{"formula": "Ta5NbC6", "sg": "P-62m", "xc": "DFT (LDA)", "remark": "doubtful: it includes the strain energy of another functional's geometry", "ΔE_mix vs. P-62m TaC and P-62m NbC [meV/atom]": -12.19}
{"formula": "TaNb2C3", "sg": "P-62c", "xc": "DFT-PBEsol", "remark": "doubtful: the cell and its end members may not have kept one structure", "ΔE_mix vs. P-62m TaC and P-62m NbC [meV/atom]": -14.68}